Simulation summary

N on O's site next to Ta on Hf's site in HfZrO4 (space group Pc) (polar orthorhombic phase, Hf and Zr in alternate (001) planes, charge -1, spin 1/2, on the O site with 2 Hf and 2 Zr at a mean 2.19 Å, about C1 symmetry) was studied in PBEsol on HSE06 geometries, where its net spin on all the Hf atoms equals 0.04 electrons, its net spin on all the N atoms equals 0.02 electrons, its net spin on all the O atoms equals 0.24 electrons, its net spin on all the Ta atoms equals 0.47 electrons and its net spin on all the Zr atoms equals 0.22 electrons.
A Sc–vacancy defect pair (Sc_Hf–Va_O) in monoclinic hafnium dioxide (defect charge 0, S = 1/2, O position (3 × Hf, d_avg = 2.08 Å), ~C1 point symmetry) was studied in DD-PBE0 on HSE06 geometries, where its net spin on all the Hf atoms equals 0.52 electrons, its net spin on all the O atoms equals 0.33 electrons and its net spin on all the Sc atoms equals 0.15 electrons.